{"compound": "NaBC7", "space_group": "Pm", "method": "r2SCAN meta-GGA", "area-averaged γ of the equilibrium crystal shape (ECS) [J m-2]": 0.68, "dominant facet family's share of the equilibrium crystal shape (ECS) area [%]": 82, "particle flatness (Wulff model)": 9.79}